DFT results

amorphous TiO2, reaction Ti-O + NH3 → Ti-NH2 + H-O of one molecule with one Ti-O bond, at one 1.92 Å bond picked for a low transition state, with the attacked Ti bonded to 5 O, and the leaving O to 3 Ti at angles of 105° and 114° to the bond, at the transition state / r²SCAN+rVV10 (remark: a learned potential made the glass; other bonds change too; the attacked bond doesn't fully break) / Bader atomic charge Q of the attacked titanium centre 2.30 e / net atomic charge of the leaving O from Bader analysis -1.32 e / Bader charge q of the N from the incoming molecule -1.37 e / net atomic charge of the transferred H from Bader analysis 0.64 e